First-principles data

With ωB97M(2)//PBE0-D3(BJ), we obtain for the gas-phase reaction GeF4(py) → GeF4 + pyridine (py: pyridine) (remark: not checked against measurements) a bond strength as the dissociation enthalpy at T = 298 K of 75.3 kJ mol⁻¹.
Calculations on the gas-phase dissociative ionization e⁻ + Zn(SiCl3)Cl → ZnCl + SiCl3⁺ + 2 e⁻ with PBE0-D3(BJ)//ωB97X-D3(BJ) (remark: not checked against measurements) yield a minimum energy thermochemically required for the reaction at 0 K of 10.90 eV.
With B2GP-PLYP-D3(BJ)//ωB97X-D3(BJ), we obtain for the gas-phase dissociative ionization e⁻ + ZrCp(NMe2)3 → ZrCp(NMe2)2 + NMe2⁺ + 2 e⁻ (remark: not checked against measurements; a ground state's spin is unsure; the ion is taken intact, though it has a lower isomer) a minimum energy thermochemically required for the reaction at 0 K of 12.48 eV.
Calculations on the first transition state in the aqueous cleavage of the Al-N bond of Al(OH)2(H2O)-NHAl(OH)2(H2O) (a cluster model of AlN) by acetic acid (3 further explicit waters, etchant at 1 mol/L, a path on which the metal first binds the new group; at this point: Al-O forms) with ωB97M-V/SMD//B3LYP-D4 yield a Wiberg bond index (WBI) for the Al-N bond to the departing group of 0.45, an IAO net charge q(Al) of the central atom of 1.51 e, an IAO charge on the leaving N of -1.06 e and a Wiberg bond index (WBI) for the incipient Al–O bond of 0.14.
With r2SCAN, we obtain for an O atom (bonded to 3 In and 1 Ga at 1.96 to 2.19 Å) in a-InGaZnO (In:Ga:Zn = 2:1:1) (defect-free, quenched sample 2) (remark: such values missed their lab check; a learned potential made the glass; the sign means little, as η is near 1) a C_Q (e²qQ/h) of ¹⁷O of 2.32 MHz and an asymmetry parameter of the nuclear quadrupole interaction of 0.95.
Calculations on the reaction Si2H6* → 2 SiH3* on Si-terminated tetragonal MoSi2(112) precovered with 16.9 Si per nm² (1.24 nm² cell) with harmonic transition-state theory on rev-vdW-DF2 (remark: this method missed its lab check on clean surfaces' barriers; the layer has a lower arrangement that the search missed; the surface itself rearranges; counts from the reactant's rearranged layer) yield a log10 of the reactive sticking probability at 300 °C of -6.7.
Calculations on the reaction Si-C + HF → Si-F + H-C of one molecule with one Si-C bond in hydrogenated amorphous silicon carbonitride (SiCN:H) with 39% H (modelled as Si36N22C28H54) (at one 1.87 Å bond picked for a low transition state, with the attacked Si bonded to 4 C, and the leaving C to 1 H and 3 Si at angles of 85°, 104° and 123° to the bond) with rev-vdW-DF2 on r2SCAN+rVV10 geometries (remark: not checked against measurements; the glass is a bond-switching model) yield an E(pre-reaction complex) − E(empty glass) − E(free molecule) of -0.55 eV.
With PBEsol on r2SCAN geometries, we obtain for a Cu-on-Ta substitution in TaSi2 (#180) (rich limits set by the pure elements or spontaneous vacancies, ignoring other compounds) (remark: not checked against measurements) an E_sol(Cu), Ta-rich, μ_Cu = E_bulk(Cu) of 3.11 eV and an E_sol(Cu), Si-rich, μ_Cu = E_bulk(Cu) of 1.37 eV.
Calculations on the reaction H(g) + H* → H2(g) (abstraction by a radical) at a surface Si atom on H-saturated 4H-SiC(0001) (0.98 nm² cell) with HSE06-D3(BJ)//r2SCAN+rVV10 (remark: not checked against measurements) yield a ΔE_ads before reaction (negative if bound) of -0.01 eV, a net reaction energy including product desorption, from separated reactants to separated products of -0.58 eV, an energy of the adsorbed products relative to the separated reactants, before desorption of -0.64 eV and a ΔE_des of the gaseous product of 0.05 eV.
With r2SCAN+rVV10, we obtain for initially bare Pt(111), after adsorbing 3.7 Br per nm² (0.80 nm² cell) (remark: r2SCAN+rVV10's magnetism here may be an artefact; this method missed its lab check on level shifts) a φ of 5.06 eV and a Φ(modified) − Φ(unmodified) of -0.73 eV.
Calculations on a defect pair of a Cu-on-Zn substitution and an O monovacancy in wurtzite ZnO (#186) (charge +2, spin 1/2, about Cs symmetry, nucleus: Zn with 4 O at 1.95 to 1.97 Å, 3.33 Å from the atom with the most spin, mean of 2 alike) with r2SCAN on HSE06 geometries yield a ⁶⁷Zn electric quadrupole coupling e²qQ/h of -4.25 MHz and an atomic spin population (Voronoi partitioning) of 0.002 electrons.
Calculations on O at an interstitial site in Ni3Si (#221) with PBEsol (remark: not checked against measurements) yield an E_f − E_f,min for O sites, Ni-rich limit bounded by zero native defect formation energy of 0.04 eV, an E_f − E_f,min for O sites, Si-rich limit bounded by zero native defect formation energy of 0.20 eV and a ΔE_f relative to the most stable O site (midpoint chemical potentials) of 0.00 eV.
With ωB97M-V//ωB97X-D3(BJ), we obtain for the gas-phase dissociation TeBr(NH2)⁺ → Te(NH2)⁺ + Br (remark: not checked against measurements; a ground state's spin is unsure) an energy change on dissociation at 0 K of 2.08 eV.
Calculations on the reaction HO2⁺(g) → O2⁺(g) + H(g) (parent molecule: hydroperoxyl radical) with ωB97M-V//ωB97X-D3(BJ) (remark: not checked against measurements) yield an energy change on dissociation at 0 K of 3.05 eV.
With ωB97M-V/C-PCM//B3LYP-D4, we obtain for the reaction H2O2 + Sn(OH)3(NHSn(OH)3) → Sn(OH)3(OOH) + Sn(OH)3(NH2) in aqueous solution (undissociated molecules at 1 mol/L in pure water, no explicit solvent) (remark: checked against only a few measurements) a change in Gibbs energy on reaction at 25 °C of 1.8 kJ mol⁻¹.
With r2SCAN with HSE06 band edges, we obtain for P on Li's site in ferroelectric LiNbO3 (R3c) (remark: a further charge may be stable) a most positive thermodynamically stable charge state of 4 e and a lowest charge state that is stable of 0.00 e.
With ωB97X-D3(BJ), we obtain for the transition state of the gas-phase abstraction Co(tmeda)Cl2 + CH3 → Co(tmeda)Cl + CH3Cl (triplet path; tmeda: tetramethylethylenediamine) a net spin population on the first reactant fragment of 2.02.
Calculations on gaseous GaCl2 (name: gallium dichloride) with ωB97X-D3(BJ) yield a Ga(center)–Cl(ligand) distance of 2.152 Å and a Cl–Ga–Cl angle of 118 deg.
Calculations on Sr-doped monoclinic ZrO2 (P21/c) with Sr on 3.12% of cation sites and charge-compensating vacancies on 1.56% of O sites (clamped to the polar phase's (111) plane at +2% biaxial strain, in its own lowest orientation, one quasi-random Zr31SrO63 cell) with r2SCAN+rVV10 (remark: not checked against measurements) yield a ΔE vs. polar Pca21 film of -6.1 meV per formula unit.
Calculations on the gas-phase dissociative electron attachment e⁻ + AlCl(OMe) → AlCl + OCH3⁻ with PBE0-D3(BJ)//ωB97X-D3(BJ) (remark: not checked against measurements) yield a minimum energy thermochemically required for the reaction at 0 K of 1.37 eV.
With r2SCAN+rVV10//rev-vdW-DF2, we obtain for atomic hydrogen adsorbed on ruthenium (0001) with oxygen preadsorbed at 10.1 atoms/nm² (1.59 nm² cell) (remark: the same calculation in rev-vdW-DF2 missed its lab check on clean surfaces; the clean surface's cell may differ in width) a ΔE_ads relative to the clean surface (positive = weaker adsorption) of 0.23 eV.
With PBEsol, we obtain for ZrO2:Ce (Pca2₁, Ce on 6.25% of cation sites) (clamped to the polar phase's (001) plane at -2% biaxial strain, in its own lowest orientation, one quasi-random Zr30Ce2O64 cell) (remark: not checked against measurements) a ΔE vs. polar Pca21 film of -22.7 meV per formula unit.
With r2SCAN-D4//PBE0-D3(BJ), we obtain for the gas-phase reaction InMe2(OiPr) + H2O → InMe(OH)(OiPr) + CH4 (remark: not checked against measurements) a reaction enthalpy change, ΔH_rxn (298 K) of -61.1 kJ mol⁻¹.
Calculations on one Ar atom in ZrO2 (amorphous) with r2SCAN on r2SCAN+rVV10 geometries (remark: not checked against measurements; a learned potential made the glass; in some cells a lower path may be missing, or what the saddle joins is unconfirmed, or the barrier is only a lower bound for its path) yield a median E_a for permeation (highest transition state on the easiest route through the glass vs. the free gas, n = 5 cells) of 5.60 eV and a median diffusion barrier over 5 cells (highest point on the lowest-barrier path through the glass, relative to the lowest-energy site) of 4.00 eV.